Computed values

AgCuIn₂Sn₂S₈ (space group Imm2), neutral Sn interstitial, 28-atom cell, from the pure elements; MACE-MPA-0 (machine-learned potential); formation energy E_f: 0.98 eV
ilmenite-type zinc metagermanate; HSE06 hybrid DFT; formation energy: -1.68 eV/atom
ordered Ba₀.₅Sr₁.₅Zn(110) slab (space group P4mm), 5.5 Å film; r2SCAN meta-GGA (remark: doubtful); DOS within ~0.2 eV of EF: 0.971 states/eV per atom
Fe₄Zn₃ (space group I4/mmm); GGA-PBEsol (remark: without LO-TO splitting); highest optical phonon frequency at Γ: 252 cm-1
Be₂Zn₂TeS₃ (space group Cm); PET-OMat-S (machine-learned potential); transverse elastic wave velocity in the polycrystal: 2.979 km/s; θD^el: 367.5 K
TaMnCo2 (space group Fm-3m), (110) surface, 6.2 Å film; vdW-DF-C09 (remark: doubtful: the result may owe much to the strain of another method's geometry); WF: 4.36 eV
Cu₂Bi₅O₁₂ (space group C2/m), neutral O vacancy (next to 1 Bi and 2 Cu), 38-atom cell; r2SCAN meta-GGA; average nearest-neighbor outward relaxation at the defect site: -0.040 Å; maximum atomic displacement in the host lattice: 0.436 Å
V2CS (space group R-3m); GGA-PBEsol; incompressibility: 216 GPa